formula, symmetry, case, theory, mean nearest-neighbour (NN) spacing [Å], slab thickness between the outermost nuclei [Å], closest atom–atom distance [Å]
rhombohedral CuTaO3, "R-3c, no. 167", "(11-20) surface, thickness t = 5.2 Å", GGA-PBEsol, 1.875, 4.761, 1.798